Calculated properties

Within PET-MAD-S 1.6 (machine-learned potential), Sc2Ge (scandium germanide) (P4/nmm) is found to have a ΔE_f of -0.74 eV/atom.